First-principles data

- first intermediate in the aqueous cleavage of the Si-O bond of Si(OSiH3)2(OH)-OSiH3 (a cluster model of SiO2) by H3PO4 with H3O⁺, 3 further explicit waters, etchant at 1 mol/L, its parts already together, associative path; at this point: adduct: ωB97M-V/SMD//B3LYP-D4 Si-O Wiberg bond order (bond to the leaving group) 0.70, intrinsic atomic orbital charge on the central Si 1.87 e, intrinsic atomic orbital charge on the leaving O -1.01 e
- formation of the Cl⁺ fragment ion from gaseous SbF2Cl⁺ by neutral loss of SbF2: ωB97M-V//ωB97X-D3(BJ) (remark: not checked against measurements) dissociation energy at 0 K 5.31 eV
- acac adsorbed on Si-terminated CoSi2(111) precovered with 4.0 Si per nm², 1.49 nm² cell, acac: acetylacetonate: optB88-vdW//rev-vdW-DF2 (remark: the same calculation in rev-vdW-DF2 missed its lab check on clean surfaces; the surface itself rearranges; the clean surface's cell may differ in width) change in adsorption energy from the clean surface (positive if weaker) -0.40 eV
- InGaZnO4 (amorphous, low density, 4.75 g/cm³), O atom (bonded to 2 In and 1 Zn; 3.28 Å from the defect) at an O vacancy (charge 0; the missing O was bonded to 2 In and 1 Ga; nearest metals Ga at 1.4 Å, In at 1.7 Å, In at 2.3 Å, Ga at 3.3 Å and Zn at 3.8 Å): r²SCAN (remark: not checked against measurements; a learned potential made the glass; with the core hole its sign may differ) initial-state O 1s binding-energy shift (relative to its element's mean in the defect-free film) 0.16 eV, initial-state O 1s binding-energy shift (relative to the same atom without the defect) -0.17 eV
- one Ne atom on unsupported pristine monolayer WSe2 in the 1H phase: transition-state theory on r2SCAN+rVV10 (remark: not checked against measurements; rough, by a factor of ten or more; no tunnelling) log10 of the rate of crossing the barrier through the sheet in s⁻¹ (per opening, from the gas at 1 bar, 25 °C) -122.7, log10 of the prefactor for crossing the barrier through the sheet in s⁻¹ (per opening, from the gas at 1 bar, 25 °C) 5.5, log10 of the rate of crossing the barrier through the sheet in s⁻¹ (per opening, from the gas at 1 bar, 400 °C) -51.0, log10 of the prefactor for crossing the barrier through the sheet in s⁻¹ (per opening, from the gas at 1 bar, 400 °C) 5.8
- the bcc W(110) / 2 atomic planes of rock-salt TiN(001) / bcc W(110) junction, listed from the bottom up, matched at 15:12:15 surface cells, strained by up to 2.2%, each crystal's close-packed rows turned from the last one's by 8° then 8°: PBEsol + Landauer transport (remark: the same calculation in r2SCAN missed its lab check on sharp joins of pure metals; an idealized interface) specific resistance 2.03 fΩ m², mean electron reflection probability 64.3 %, Landauer conductance per area 0.3160 ×10¹⁵ S/m²
- 4H-carborundum in P6_3mc, sulfur dopant on a carbon site (S_C), 4H polytype, hexagonal C site, neutral charge state, defect concentration 1 × 10²⁰ cm⁻³, T = 300 K, within the RTA: HSE06 (partly with r2SCAN force constants) + T-matrix and Boltzmann transport (remark: the same calculation in r2SCAN missed its lab check; from a small supercell, whose images affect the defect strongly) phonon frequency (below which 50% of the heat is carried) 3.4 THz, phonon mean free path (below which 50% of the heat is carried) 1400 nm
- gaseous GaMe2(OSiH3), name: dimethyl(siloxo)gallium: B2GP-PLYP-D3(BJ)//ωB97X-D3(BJ) (remark: not checked against measurements) vertical ionization energy 9.91 eV, adiabatic ionization energy 9.08 eV, adiabatic electron affinity 0.22 eV, anion vertical detachment energy 1.27 eV
- zincblende gallium monophosphide, phosphorus self-interstitial (P_i), charge 0, spin 1/2, about Cs symmetry, nucleus: P with 1 P at 2.10 Å and 3 Ga at 2.31 to 2.41 Å, 2.1 Å from the atom with the most spin: r2SCAN on HSE06 geometries net spin on the atom (in its Voronoi cell) 0.135 electrons
- free-standing (211) slab of antipolar orthorhombic (Pbca) ZrO2 with 4 cation layers, indices in the a, b, c = 10.1, 5.3, 5.1 Å setting, adsorbate-free: one-shot HSE06 on r2SCAN+rVV10 orbitals and geometries (remark: not checked against measurements; the k-mesh can miss a band edge) ionisation energy (mean of both faces) 7.81 eV, electron affinity (mean of both faces) 2.60 eV, calculated band gap (counting any surface states) 5.21 eV
- clean Cu(111), reaction SiH2(NEt2)2 → C8H21N2Si* + H* (by C-H scission; SiH2(NEt2)2 = bis(diethylamino)silane), lateral cell area: 1.48 nm²: RPBE//r2SCAN+rVV10 (remark: r2SCAN+rVV10 missed its lab check on barriers) activation barrier (from the adsorbed state) 0.88 eV, transition-state energy (relative to the separated reactants) 1.75 eV
- one Cl atom on free-standing graphene with a six-atom hole (one ring) whose 6 rim atoms are replaced by N: transition-state theory on RPBE-D3(0) on r2SCAN+rVV10 geometries (remark: not checked against measurements; rough, by a factor of ten or more; no tunnelling) log10 of the rate of crossing the barrier through the sheet in s⁻¹ (from where it lands, 25 °C) 0.1, log10 of the rate of crossing the barrier through the sheet in s⁻¹ (from where it lands, 400 °C) 6.7
- iodine transfer from adsorbed MoOI3 to the Si-terminated (10-11) surface of hexagonal MoSi2 to form adsorbed MoOI2: harmonic transition-state theory on optB88-vdW//rev-vdW-DF2 (remark: the same calculation in rev-vdW-DF2 missed its lab check on barriers; the surface itself rearranges) log10 of the forward rate constant in s⁻¹ (200 °C) 12.3, log10 of the forward rate constant in s⁻¹ (300 °C) 12.3, log10 of the forward rate constant in s⁻¹ (400 °C) 12.3, log10 of the backward rate constant in s⁻¹ (300 °C, per site at unit coverages) 4.8
- NH3 adsorbed on fluorinated anatase TiO2(001), with 4.7 terminal F per nm², coverage 0.78 × 10¹⁴ cm⁻², molecular state: rev-vdW-DF2//r2SCAN+rVV10 (remark: not checked against measurements; the real surface's reconstruction is left out) adsorption energy (negative if bound) -1.15 eV
- monoclinic gallium sesquioxide, cobalt dopant on a gallium site (Co_Ga), charge -1, spin 3/2, on the Ga site with 6 O at a mean 2.00 Å, about Cs symmetry, nucleus: Ga with 4 O at 1.84 Å, 3.44 Å from the atom with the most spin, mean of 2 alike: HSE quadrupole coupling eQVzz/h of ⁶⁹Ga -15.5 MHz, field-gradient asymmetry η 0.80, net spin on the atom (in its Voronoi cell) 0.002 electrons, net p spin on the atom (in its PAW sphere) 0.001 electrons
- SiO* dissociation to O* and Si* on Si-terminated IrSi(011) (indexed with b < a < c): optB88-vdW//rev-vdW-DF2 (remark: not checked against measurements) reaction energy (each species adsorbed separately) 1.41 eV